Calculated properties

DFT (r2SCAN) gives Au3In4 (C2/m) an elastic tensor component C46 of 3.5 GPa.
DFT (r2SCAN) gives LaGeS3 (P21/c) an elastic tensor component C46 of -0.1 GPa.
DFT (r2SCAN) predicts that Sr4Bi2O9 (P21/c) has an elastic tensor component C11 of 183 GPa, an elastic tensor component C12 of 67.8 GPa, an elastic tensor component C13 of 58.9 GPa, an elastic tensor component C22 of 172 GPa, an elastic tensor component C23 of 89.3 GPa and an elastic tensor component C33 of 162 GPa.
DFT (r2SCAN) gives YRu2Zn3 (P6/mmm) an elastic tensor component C11 of 175 GPa, an elastic tensor component C12 of 114 GPa, an elastic tensor component C13 of 98.5 GPa, an elastic tensor component C33 of 272 GPa and an elastic tensor component C44 of 58.9 GPa.
DFT (r2SCAN) predicts that BaRu4Ge4 (I4/m) has an elastic tensor component C16 of -22.4 GPa.
DFT (r2SCAN) gives Y5Mn2C7 (Cmmm) an elastic tensor component C44 of 106 GPa, an elastic tensor component C55 of 28.3 GPa and an elastic tensor component C66 of 44.1 GPa.
DFT (r2SCAN) predicts that Ba2CuZn2 (C2/m) has an elastic tensor component C44 of 10.0 GPa, an elastic tensor component C55 of 9.3 GPa, an elastic tensor component C66 of 5.5 GPa, an elastic tensor component C15 of -2.1 GPa, an elastic tensor component C25 of -1.1 GPa and an elastic tensor component C35 of -3.0 GPa.
DFT (r2SCAN) predicts that SrGe3 (I4/mmm) has an elastic tensor component C11 of 103 GPa, an elastic tensor component C12 of 17.9 GPa, an elastic tensor component C13 of 26.5 GPa, an elastic tensor component C33 of 104 GPa, an elastic tensor component C44 of 28.5 GPa and an elastic tensor component C66 of 37.4 GPa.
r2SCAN+rVV10 gives Ag2AlTe3 (Cc) an elastic tensor component C44 of 2.6 GPa, an elastic tensor component C55 of 9.0 GPa, an elastic tensor component C66 of 10.6 GPa, an elastic tensor component C15 of 4.0 GPa, an elastic tensor component C25 of -3.4 GPa and an elastic tensor component C35 of -0.9 GPa.
DFT (r2SCAN) gives Pd3Ag7 (C2/m) an elastic tensor component C11 of 190 GPa, an elastic tensor component C12 of 106 GPa, an elastic tensor component C13 of 79.8 GPa, an elastic tensor component C22 of 154 GPa, an elastic tensor component C23 of 112 GPa and an elastic tensor component C33 of 184 GPa.
DFT (r2SCAN) gives PdPtB (Pmn21) an elastic tensor component C11 of 292 GPa, an elastic tensor component C12 of 172 GPa, an elastic tensor component C13 of 151 GPa, an elastic tensor component C22 of 245 GPa, an elastic tensor component C23 of 204 GPa and an elastic tensor component C33 of 247 GPa.
DFT (r2SCAN) gives Cu3(PO4)2·H2O (C2/c) an elastic tensor component C46 of -2.1 GPa.
r2SCAN+rVV10 gives AuSbSe (C2/c) an elastic tensor component C44 of 17.3 GPa, an elastic tensor component C55 of 22.0 GPa, an elastic tensor component C66 of 33.3 GPa, an elastic tensor component C15 of -0.2 GPa, an elastic tensor component C25 of -0.4 GPa and an elastic tensor component C35 of 2.9 GPa.
r2SCAN+rVV10 predicts that Ga2AlSb3 (I-4m2) has an elastic tensor component C11 of 107 GPa, an elastic tensor component C12 of 21.1 GPa, an elastic tensor component C13 of 40.6 GPa, an elastic tensor component C33 of 88.2 GPa, an elastic tensor component C44 of 42.8 GPa and an elastic tensor component C66 of 23.7 GPa.
DFT (r2SCAN) gives BaPt2S4 (P21/m) an elastic tensor component C46 of -3.3 GPa.
DFT (r2SCAN) predicts that ordered Mg0.25Cd0.75O (Pmmm) has an elastic tensor component C11 of 235 GPa, an elastic tensor component C12 of 107 GPa, an elastic tensor component C13 of 103 GPa, an elastic tensor component C22 of 229 GPa, an elastic tensor component C23 of 117 GPa and an elastic tensor component C33 of 242 GPa.
DFT (r2SCAN) gives ZrCo4Ga3 (R-3m) an elastic tensor component C11 of 278 GPa, an elastic tensor component C12 of 99.4 GPa, an elastic tensor component C13 of 110 GPa, an elastic tensor component C33 of 254 GPa, an elastic tensor component C44 of 72.0 GPa and an elastic tensor component C14 of -11.8 GPa.
r2SCAN+U gives CaNi(CO3)2 (R-3) an elastic tensor component C15 of -13.5 GPa.
DFT (r2SCAN) gives W3Mn3B4 (Amm2) an elastic tensor component C11 of 490 GPa, an elastic tensor component C12 of 195 GPa, an elastic tensor component C13 of 166 GPa, an elastic tensor component C22 of 544 GPa, an elastic tensor component C23 of 131 GPa and an elastic tensor component C33 of 455 GPa.
r2SCAN+rVV10 gives La2Ge2Se (R-3m) an elastic tensor component C11 of 103 GPa, an elastic tensor component C12 of 63.3 GPa, an elastic tensor component C13 of 45.1 GPa, an elastic tensor component C33 of 115 GPa, an elastic tensor component C44 of 47.9 GPa and an elastic tensor component C14 of -18.6 GPa.
r2SCAN+rVV10 predicts that Ba2SrPd (Immm) has an elastic tensor component C11 of 29.8 GPa, an elastic tensor component C12 of 8.8 GPa, an elastic tensor component C13 of 6.2 GPa, an elastic tensor component C22 of 36.8 GPa, an elastic tensor component C23 of 6.5 GPa and an elastic tensor component C33 of 20.1 GPa.
r2SCAN+rVV10 gives ordered Ba0.8Sr0.2Te (I4/mmm) an elastic tensor component C11 of 57.2 GPa, an elastic tensor component C12 of 32.5 GPa, an elastic tensor component C13 of 9.2 GPa, an elastic tensor component C33 of 80.9 GPa, an elastic tensor component C44 of 12.4 GPa and an elastic tensor component C66 of 35.7 GPa.
DFT (r2SCAN) gives SrCaCu (Cmcm) an elastic tensor component C44 of 17.3 GPa, an elastic tensor component C55 of 8.0 GPa and an elastic tensor component C66 of 16.0 GPa.
r2SCAN+U gives Cu3Mn(SeO3)4 (P-1) an elastic tensor component C44 of 48.5 GPa, an elastic tensor component C55 of 52.0 GPa, an elastic tensor component C66 of 27.2 GPa, an elastic tensor component C14 of 0.0 GPa, an elastic tensor component C15 of 4.2 GPa and an elastic tensor component C16 of 3.3 GPa.
r2SCAN+rVV10 predicts that CrSbTe4 (C2/m) has an elastic tensor component C11 of 64.0 GPa, an elastic tensor component C12 of 23.4 GPa, an elastic tensor component C13 of 34.1 GPa, an elastic tensor component C22 of 68.9 GPa, an elastic tensor component C23 of 42.6 GPa and an elastic tensor component C33 of 59.7 GPa.
DFT (r2SCAN) gives KNdP4O12 (P21) an elastic tensor component C44 of 29.4 GPa, an elastic tensor component C55 of 51.6 GPa, an elastic tensor component C66 of 41.2 GPa, an elastic tensor component C15 of -7.2 GPa, an elastic tensor component C25 of -10.8 GPa and an elastic tensor component C35 of 0.1 GPa.
DFT (r2SCAN) predicts that Y6C2PSe3 (C2/m) has an elastic tensor component C44 of 86.9 GPa, an elastic tensor component C55 of 64.7 GPa, an elastic tensor component C66 of 57.4 GPa, an elastic tensor component C15 of 12.0 GPa, an elastic tensor component C25 of -5.5 GPa and an elastic tensor component C35 of -3.6 GPa.
DFT (r2SCAN) gives YPt2Cu3 (Imm2) an elastic tensor component C11 of 237 GPa, an elastic tensor component C12 of 99.8 GPa, an elastic tensor component C13 of 138 GPa, an elastic tensor component C22 of 256 GPa, an elastic tensor component C23 of 88.5 GPa and an elastic tensor component C33 of 170 GPa.
DFT (r2SCAN) predicts that VRuRhPt (Pmmm) has an elastic tensor component C44 of 213 GPa, an elastic tensor component C55 of 224 GPa and an elastic tensor component C66 of 240 GPa.
r2SCAN+rVV10 predicts that ordered In0.875Al0.125As (F-43m) has an elastic tensor component C11 of 87.9 GPa, an elastic tensor component C12 of 49.1 GPa and an elastic tensor component C44 of 40.3 GPa.
DFT (r2SCAN) gives FeRh2Se4 (C2/m) an elastic tensor component C44 of 60.9 GPa, an elastic tensor component C55 of 41.5 GPa, an elastic tensor component C66 of 25.1 GPa, an elastic tensor component C15 of -18.2 GPa, an elastic tensor component C25 of 9.6 GPa and an elastic tensor component C35 of -7.7 GPa.
DFT (r2SCAN) predicts that Mg3Rh3Zn (Cmmm) has an elastic tensor component C11 of 162 GPa, an elastic tensor component C12 of 64.4 GPa, an elastic tensor component C13 of 77.7 GPa, an elastic tensor component C22 of 164 GPa, an elastic tensor component C23 of 59.0 GPa and an elastic tensor component C33 of 181 GPa.